DFT results

AgZnPS4 (space group Pna2_1, No. 33), Zn on the S site, 4a (0.11, 0.75, 0.33) | r2SCAN with HSE06 band edges | ZPL energy for hole capture by the -2 charge state: 1.81 eV | lattice relaxation energy for hole capture by the -2 charge state: 0.43 eV | average vibrational quantum for hole capture by a center of charge -2: 27 meV | lower bound to the Huang-Rhys S factor for hole capture at a centre in charge state -2: 16.1 | classical barrier ΔE_b for non-radiative hole capture in the -2 charge state: 1.10 eV | peak emission energy E_em for hole capture at charge -2 (if radiative): 1.38 eV
cerussite (lead carbonate) (space group Pnma, No. 62), Li in an interstitial position | r2SCAN with HSE06 band edges (remark: further charges may be stable) | ZPL energy for hole capture by the 0 charge state: 3.85 eV | lattice relaxation energy for hole capture by the 0 charge state: 1.50 eV | average vibrational quantum for hole capture by a center of charge 0: 41 meV | classical barrier ΔE_b for non-radiative hole capture in the 0 charge state: 0.92 eV | peak emission energy E_em for hole capture at charge 0 (if radiative): 2.35 eV | 300 K emission peak width (FWHM) for capture of a VBM hole by the 0 charge state: 0.72 eV
BaAl4O7 (space group Pnma) | r²SCAN | atomic volume: 13.5 Å3/atom
rutile GeO2 (space group P42/mnm), Sb on Ge's site next to a vacancy of Ge | PBE0 | trap level E_t − E_v (2-/3-): 2.29 eV